DFT results

Calculations on a free-standing (001) film of 6 cation layers cut from monoclinic (P21/c) ZrO2 (2×1 cell, bare, doped with 2 Ga for Zr and 1 O vacancy per 54 Å² cell, dopants in the second cation layer) with r²SCAN+rVV10 (remark: not checked against measurements; the doped film is only metastable) yield an average ECN of Ga of 4.75, an average Ga–ligand distance in the first coordination shell of 1.917 Å, an average Bader charge of Ga of 1.95 e, a smallest gallium–gallium spacing of 3.28 Å, a distance from the O vacancy to the nearest Ga atom of 2.55 Å and an average change in bond vectors far from the dopants of 0.05 Å.